DFT results

ScYAs2O8 (I-4m2, tetragonal), Va_O^0 (site 2 of 2), simulation box of 48 atoms
functional: HSE06 hybrid DFT
average nearest-neighbor outward relaxation at the defect site: -0.260 Å
max. displacement of host atoms: 0.312 Å

TiRhCoZn (F-43m), neutral Ti vacancy, 32-atom cell
functional: DFT (PBEsol)
average nearest-neighbor outward relaxation at the defect site: -0.040 Å
max. displacement of host atoms: 0.059 Å

intermetallic LaIrZn11 (P-1, triclinic), Va_Zn^0 (next to 1 Ir, 1 La and 12 Zn), simulation box of 26 atoms
functional: r2SCAN meta-GGA
average nearest-neighbor outward relaxation at the defect site: -0.023 Å
max. displacement of host atoms: 0.238 Å

intermetallic ScNi2Zn (P4/mmm, tetragonal), Va_Sc^0, simulation box of 32 atoms
functional: r2SCAN meta-GGA
average nearest-neighbor outward relaxation at the defect site: -0.027 Å
max. displacement of host atoms: 0.148 Å